## β-Si3N4(0001) with 6.0 NH2 and 6.0 NH per nm², band of the antisymmetric Si-N stretch of NH2 bonded to two Si (one mode per cell) at the reacting site before the step N-MoF5* + NH3 → N-MoF4(NH2)* + HF (earlier: MoF6 binds at N-H and loses F as HF; one surface proton had also moved), 1.5 nm² cell
DFT-PBEsol results
remark: not checked against measurements; less sure, as it couples to atoms that were held
IR band intensity per simulation cell (electric field along the surface normal): 1.7 km/mol

## Si0.5Ge0.5(100), with OH on each dimer's Si and H on its Ge, on alternate sides of the row, band of the skeletal bend at Hf bonded to three N and O (mixed with the torsion of CH3 bonded to N; skeletal bend at N bonded to two C and Hf; one mode per cell) at the reacting site after the step O-H* + Hf(NMe2)4 → O-Hf(NMe2)3* + HNMe2, 1.2 nm² cell
DFT-PBEsol results
remark: not checked against measurements; one random arrangement of the alloy; the product may have lower forms; rough, from few k-points
in-plane IR intensity per cell (x + y): 8.6 km/mol

## Si(100)-(2×1), with one H on each dimer atom, band of the wag of CH2 bonded to two C (one mode per cell) at the reacting site after the step Si-H* + Si(nPr)Cl3 → Si-Si(nPr)Cl2* + HCl, 1.2 nm² cell
rev-vdW-DF2 results
remark: not checked against measurements; the product may have lower forms
IR band intensity per simulation cell (electric field along the surface normal): 0.3 km/mol

## low-cristobalite SiO2(101) (single-silanol coverage: 4.9 nm⁻²), band of the Hf-N stretch of N bonded to two C and Hf (mixed with the rock of CH3 bonded to N; symmetric N-C stretch of CH3 bonded to N; one mode per cell) at the reacting site after the step O-Hf(C5H5)(NMe2)2* → O-HfH(C5H5)(NMe2)* + MeN=CH2 (earlier: HfCp(NMe2)3 binds at O-H and loses NMe2 as HNMe2), 1.6 nm² cell
r2SCAN+rVV10 results
remark: not checked against measurements; the product may have lower forms
IR band intensity per simulation cell (electric field along the surface normal): 2.1 km/mol

## hydroxylated α-Al2O3(0001), with 15.3 bridging OH per nm², band of the O-H stretch of weakly hydrogen-bonded OH bonded to two Al (the lower in wavenumber of 2 such; one mode per cell) at the reacting site before the step O-SiMe3* + ZnEt2 → O-ZnEt* + SiMe3Et (earlier: SiMe3(NMe2) binds at O-H and loses NMe2 as HNMe2), 1.4 nm² cell
DFT-PBEsol results
remark: not checked against measurements
IR band intensity per simulation cell (electric field along the surface normal): 49 km/mol

## bare Ru(0001), band of the W-C stretch of C bonded to O and W (mixed with the skeletal bend at C bonded to O and Ru; 2 modes per cell) at the reacting site after the step W(CO)5* → W(CO)4* + CO* (earlier: W(CO)6 dissociates at its bond to CO), 1.0 nm² cell
DFT-PBEsol results
remark: not checked against measurements; the product may have lower forms
IR band intensity per simulation cell (electric field along the surface normal): 5.5 km/mol

## hydroxyl-covered monoclinic HfO2(001) with 7.6 bridged OH groups per nm², band of the Hf-O stretch of O bonded to three Hf (mixed with the antisymmetric Hf-O stretch of OH bonded to two Hf; antisymmetric Hf-O stretch of O bonded to three Hf; the higher in wavenumber of 2 such; one mode per cell) at the reacting site after the step O-H* + O-HfCl3* → (O)2HfCl2* + HCl (earlier: HfCl4 binds at O-H and loses Cl as HCl; one surface proton had also moved), 1.1 nm² cell
DFT-PBEsol results
remark: not checked against measurements; the product may have lower forms; less sure, as it couples to atoms that were held
IR band intensity per simulation cell (electric field along the surface normal): 2.9 km/mol

## amorphous InGaZnO4 with 6.9 OH per nm², band of the C-C stretch of CH3 bonded to C (mixed with the skeletal bend at SiH2 bonded to N and O; bend of OH bonded to Ga and In; the 3rd highest in wavenumber of 3 such; one mode per cell) at the reacting site before the step O-H* + O-SiH2(NHtBu)* → (O)2SiH2* + tBuNH2 (earlier: SiH2(NHtBu)2 binds at O-H and loses NHtBu as tBuNH2), 1.2 nm² cell
DFT-PBEsol results
remark: not checked against measurements; one small patch, and a learned potential made the glass
IR band intensity per simulation cell (electric field along the surface normal): 0.3 km/mol

## bare Cu(111), band of the antisymmetric deformation of CH3 bonded to C (2 modes per cell) at the reacting site after the step EtSH → SEt* + H* (EtSH dissociates at a bond to H), 0.9 nm² cell
rev-vdW-DF2 results
remark: not checked against measurements; the product may have lower forms
IR band intensity per simulation cell (electric field along the surface normal): 6.4 km/mol

## hydroxylated MgO(111) with 13.1 bridging OH groups per nm², band of the antisymmetric Hf-N stretch of N bonded to two C and Hf (mixed with the rock of CH3 bonded to N; one mode per cell) at the reacting site after the step O-H* + Hf(NMe2)4 → O-Hf(NMe2)3* + HNMe2, 0.9 nm² cell
r2SCAN+rVV10 results
remark: not checked against measurements; the product may have lower forms
IR band intensity per simulation cell (electric field along the surface normal): 0.2 km/mol

## adsorbate-free Ir(111), band of the antisymmetric deformation of CH3 bonded to Al and Ir (the higher in wavenumber of 2 such; one mode per cell) at the reacting site before the step Cl* + AlMe2* → AlMe2Cl (earlier: AlMe2Cl monomer dissociates at its bond to Cl), 1.0 nm² cell
rev-vdW-DF2 results
remark: not checked against measurements
IR band intensity per simulation cell (electric field along the surface normal): 0.1 km/mol